The neutral H_i defect in ordered Cd0.2Zn0.8S (Cm, no. 8) (30-atom simulation cell, with respect to the elemental phases) was studied in r2SCAN+rVV10, where its ΔEf equals 2.5 eV.

A neutral Sn vacancy in Ta3V4Sn (P4/mmm) (32-atom cell, from the pure elements) was studied in DFT-PBEsol, where its ΔEf equals 4.2 eV.

A neutral In vacancy (site 2 of 2) in In4Ga3Sb7 (I-4m2) (28-atom cell, from the pure elements) was studied in DFT-PBEsol, where its ΔEf equals 2.1 eV.

Within DFT-PBEsol, the neutral V_Ge defect (site 1 of 2) in ordered Si0.5Ge0.375Sn0.125 (Pmm2, no. 25) (32-atom simulation cell, with respect to the elemental phases) is found to have a ΔEf of 1.9 eV.

Within DFT-PBEsol, the neutral Ga_Se defect in TlSe-type In0.5Ga0.5Se (32-atom simulation cell, with respect to the elemental phases) is found to have a ΔEf of 2.3 eV.

Within MS-PBEl, the neutral V_S defect (site 1 of 3) in PdNb2S6 (C2/m, no. 12) (27-atom simulation cell, with respect to the elemental phases) (remark: doubtful: it includes the strain energy of another functional's geometry) is found to have a ΔEf of 2.1 eV.

The neutral Au_Ni defect in AuNiBi2 (P-3m1, no. 164) (36-atom simulation cell, with respect to the elemental phases) was studied in DFT-HSE06 (remark: doubtful: it includes the strain energy of another functional's geometry), where its ΔEf equals 0.1 eV.

A neutral B vacancy (next to 3 As and 1 Sb) in B6P2AsSb3 (P3m1) (48-atom cell, from the pure elements) was studied in DFT (LDA) (remark: doubtful: it includes the strain energy of another functional's geometry), where its ΔEf equals 1.6 eV.

Within DFT-PBEsol, the neutral H_i defect in Mo3Zn (Pm-3n, no. 223) (32-atom cell, Mo-rich growth conditions) is found to have a ΔEf of -0.1 eV.

The neutral Pt_In defect (next to 12 Pt) in Pt11In5 (P2/m, no. 10) (32-atom cell, Pt-rich growth conditions) was studied in DFT-HSE06 (remark: doubtful: it includes the strain energy of another functional's geometry), where its ΔEf equals 0.8 eV.

Within r2SCAN+D3(BJ)-ATM, the neutral V_S defect (next to 3 Sb) in Bi3SbS3Te3 (Cm, no. 8) (30-atom simulation cell, with respect to the elemental phases) is found to have a ΔEf of 1.5 eV.

Within mBEEF, the neutral Ga_i defect in Ba3CaGa3 (P6_3/mmc, no. 194) (42-atom simulation cell, with respect to the elemental phases) (remark: doubtful: it includes the strain energy of another functional's geometry) is found to have a ΔEf of 0.4 eV.

Within DFT-PBEsol, the neutral Vac_Si defect (site 6 of 7) in Ti3VGeSi7 (P2, no. 3) (36-atom simulation cell, with respect to the elemental phases) is found to have a ΔEf of 2.5 eV.

A neutral Pt interstitial in Ba2Pt6GaGe (R-3m) (30-atom cell, from the pure elements) was studied in r2SCAN+SOC (remark: doubtful: it includes the strain energy of another functional's geometry), where its ΔEf equals 1.4 eV.

Within PET-OMat-S (machine-learned potential), a neutral Nb-on-Sc antisite in ScNbPd6 (P4/mmm) (32-atom cell, from the pure elements) is found to have a ΔEf of 2.5 eV.

Within N12, the neutral Vac_S defect (next to 2 Mo and 1 V) in a sheet of MoVS4 (36-atom simulation cell, with respect to the elemental phases) (remark: doubtful: it includes the strain energy of another functional's geometry) is found to have a ΔEf of 2.1 eV.

The neutral V_Se defect (site 4 of 7) in BaAl4Se7 (Pc, no. 7) (24-atom simulation cell, with respect to the elemental phases) was studied in DFT-PBEsol, where its ΔEf equals 2.6 eV.

The neutral V_Pd defect (11-fold site) in ScPd5S (P4/mmm, no. 123) (28-atom simulation cell, with respect to the elemental phases) was studied in PET-OMAD-S (machine-learned potential), where its ΔEf equals 1.2 eV.

The neutral Ta_Sb defect in Ti5TaSb2 (P-4m2, no. 115) (32-atom simulation cell, with respect to the elemental phases) was studied in DFT-PBEsol, where its ΔEf equals 1.2 eV.

Within DFT-HSE06, the neutral Sn_Si defect (next to 4 Ge) in ordered Sn0.5Si3.5Ge3C (Imm2, no. 44) (32-atom simulation cell, with respect to the elemental phases) (remark: doubtful: it includes the strain energy of another functional's geometry) is found to have a ΔEf of 1.4 eV.

Within vdW-DF3-opt2, the neutral Te_i defect in Cd6ZnSe3Te4 (P1, no. 1) (28-atom simulation cell, with respect to the elemental phases) (remark: doubtful: it includes the strain energy of another functional's geometry) is found to have a ΔEf of 1.8 eV.

The neutral V_Fe defect (14-fold site) in A15 Fe (32-atom simulation cell, with respect to the elemental phases) was studied in SevenNet-l3i5 (machine-learned potential), where its ΔEf equals 1.2 eV.

Within DFT-PBEsol, a neutral Cu vacancy (site 3 of 3) in ScCu9In2 (C2/m) (36-atom cell, from the pure elements) is found to have a ΔEf of 1.1 eV.

The neutral Co_Sb defect (next to 2 Co) in Co3AuSb12 (R-3, no. 148) (32-atom simulation cell, with respect to the elemental phases) was studied in PET-OMat-S (machine-learned potential), where its ΔEf equals 2.2 eV.

Within MACE-MPA-0 (machine-learned potential), the neutral Si_Ni defect (next to 8 Ni and 4 Si) in Ni5Ga2Si (I4/mmm, no. 139) (32-atom simulation cell, with respect to the elemental phases) is found to have a ΔEf of -0.5 eV.

A neutral Bi interstitial in Mg2BiN (R-3m) (28-atom cell, from the pure elements) was studied in SevenNet-0 (machine-learned potential), where its ΔEf equals 2.3 eV.

Within SevenNet-l3i5+D3(BJ) (machine-learned potential), the neutral V_Se defect (site 3 of 5) in Hf2Zr2SnSe10 (P-3m1, no. 164) (45-atom simulation cell, with respect to the elemental phases) is found to have a ΔEf of 2.8 eV.

The neutral V_Sn defect (10-fold site) in AgSn5 (Fmmm, no. 69) (24-atom cell, Ag-rich growth conditions) was studied in PET-OMAD-S (machine-learned potential), where its ΔEf equals 0.5 eV.

The neutral Al_Zr defect in Hf2ZrAl (P4/mmm, no. 123) (32-atom simulation cell, with respect to the elemental phases) was studied in DFT-r2SCAN, where its ΔEf equals -0.3 eV.

Within DFT (LDA), the neutral V_Ca defect (site 3 of 5) in SrCa11 (P4/mmm, no. 123) (24-atom cell, Sr-rich growth conditions) (remark: doubtful: it includes the strain energy of another functional's geometry) is found to have a ΔEf of 1.8 eV.

Within PET-OMat-S (machine-learned potential), the neutral S_i defect in ordered Hg0.75Zn0.25S (P-43m, no. 215) (32-atom simulation cell, with respect to the elemental phases) is found to have a ΔEf of 1.5 eV.

The neutral In_Ag defect (site 1 of 3) in ordered SrAg2In1.5Al0.5 (P-4m2, no. 115) (30-atom simulation cell, with respect to the elemental phases) was studied in DFT-PBEsol, where its ΔEf equals -0.3 eV.